First-principles data

ωB97M-V//ωB97X-D3(BJ) gives cleavage of the GeH2(NiPr2)–H bond in gas-phase GeH3(NiPr2) (remark: not checked against measurements) an energy required to break the bond at T = 0 K of 3.31 eV. transition-state theory with Eckart tunneling on PBE0-D3(BJ)//ωB97X-D3(BJ) predicts that the gas-phase abstraction Ni(dmap)2 + H → Ni(CH3N(CH3)CH2C(CH3)O)(dmap) + H2 (dmap: 1-dimethylamino-2-propoxide) (remark: not checked against measurements) has a log10 of the high-pressure-limit rate constant (cm³ molecule⁻¹ s⁻¹) at 100 °C of -9.6, a log10 of the high-pressure-limit rate constant (cm³ molecule⁻¹ s⁻¹) at 200 °C of -9.7, a log10 of the high-pressure-limit rate constant (cm³ molecule⁻¹ s⁻¹) at 300 °C of -9.7 and a log10 of the high-pressure-limit rate constant (cm³ molecule⁻¹ s⁻¹) at 400 °C of -9.7. rev-vdW-DF2 predicts that RuF adsorbed on Ru(0001) precovered with 3.9 C per nm² (1.02 nm² cell) (remark: the search may have missed a lower arrangement of the layer) has a minimum Ru(ads)-Ru(surf) bond distance of 2.47 Å and an intra-adsorbate Ru–F bond length of 1.86 Å. CCSD(T)//PBE0-D3(BJ) gives the gas-phase reaction Hf(iBu)(OMe)3 → Hf(OMe)3 + iBu (remark: not checked against measurements) an enthalpy of bond dissociation at 298 K of 305.7 kJ mol⁻¹.